r2SCAN meta-GGA run on orthorhombic CaY₂S₃ in No. 71 finished: resistivity × MFP, worst axis = 20.5 ×10⁻¹⁶ Ω m²
r²SCAN+U run on monoclinic PuBrCl₂ in No. 9 finished: plutonium 6d occupation number per atom = 1.7, plutonium 5f occupation number per atom = 5.2, centroid of the occupied Pu 5f PDOS (E_VBM = 0) = -0.66 eV, bromine 4p occupation number per atom = 5.3, centroid of the occupied Br 4p PDOS (E_VBM = 0) = -2.03 eV, chlorine 3p occupation number per atom = 5.3
r2SCAN meta-GGA run on Co3Ru in P63/mmc finished: unscreened Drude ħω_p = 4.56 eV, lowest bare plasma energy over all polarisations = 4.44 eV, −ε′/ε″ (633 nm) = 0.17, solar-weighted absorptance of an optically thick sample = 33 %, visible transmittance T_vis at a film thickness of 10 nm = 12 %, hyperbolic bandwidth = 0.00 eV
HSE06 hybrid DFT run on orthorhombic SrCeCuSeS₂ in No. 63 finished: calculated minimum vertical gap between the valence and conduction bands = 2.40 eV